HISS run on Ba₆PdAg₅ (#65) finished: calculated energy band gap = 0.0 eV
DFT (r2SCAN) run on YCu4 (I4/mmm), (001) surface, 4.4 Å film finished: mean nearest-neighbour distance = 2.485 Å, z_max − z_min of the slab's atomic positions = 2.594 Å, minimum atomic pair distance r_min = 2.407 Å
hybrid DFT (HSE06) run on Zn₂Si₂P₃As (#5), point defect Te_As, 1 in 4 (remark: doubtful: it includes the strain energy of another functional's geometry) finished: substitutional energy = 1.6 eV
hybrid DFT (HSE06) run on Th₂Al₂C₃ (#58) finished: DOS within ~0.4 eV of EF = 0.080 states/eV per atom
DFT (r2SCAN) run on KHBr₂ (#140) finished: direction-averaged hole mass mh (harmonic mean) = 1.069 mₑ
hybrid DFT (HSE06) run on Ag₂AuVTe₄ (#111) finished: onset energy of strong light absorption (abs. coeff. 10/μm) = 2.024 eV, R(589 nm) = 40.67 %, index of refraction at 589 nm = 4.333, optical constant k at λ = 589 nm = 0.877, index of refraction at 193 nm = 2.050, optical constant k at λ = 193 nm = 1.254
SevenNet-l3i5 (machine-learned potential) run on Sn₄Te₃Se (#221) finished: maximum phonon frequency at Γ (simulation cell) = 74.73 cm^-1
PET-OMat-S (machine-learned potential) run on MgSbSe₂I (#12) (remark: without LO-TO splitting) finished: ω_max(Γ) = 254 cm^-1